Calculated properties

| compound | space group | case | functional | remark | net spin moment [Bohr magnetons per atom] |
|---|---|---|---|---|---|
| antiperovskite Gd3AlC | - | -2.4% equibiaxial strain in (001) | optB88-vdW+U+SOC | - | 4.23 |
| ZrVSe2Te2 | No. 10 | - | revTPSS | - | 0.21 |
| NbCoGa2 | No. 123 | -3% uniaxial deformation along [100] | AM05 | - | 0.07 |
| Cs2KMoBr3F3 | No. 42 | - | r2SCAN+D3(BJ)-ATM | - | 0.30 |
| ordered SrMnSn0.5Ge0.5 | No. 74 | - | r2SCAN meta-GGA | not the ground state | 1.57 |
| YMnRuGe2 | No. 22 | - | HSE06 hybrid DFT | - | 0.64 |
| Fe3CoB2 | No. 42 | - | optB86b-vdW | - | 1.05 |
| NiF3 | No. 167 | at the lattice parameters of PdF3 | r2SCAN meta-GGA | - | 0.25 |
| MnRh | Pm-3m | - | HSE06 hybrid DFT | - | 2.51 |
| Er2BiS2 | No. 139 | - | r2SCAN meta-GGA | - | 1.40 |
| CoGa2Se4 | No. 121 | +1.5% (001) biaxial strain, out-of-plane dimension fixed | TASK | - | 0.00 |
| LaTiO | No. 129 | - | LAK | - | 0.32 |